Simulation summary

According to r2SCAN meta-GGA, tetragonal Ca₂RuAuN [#123] has a bulk modulus B0 of 89 GPa.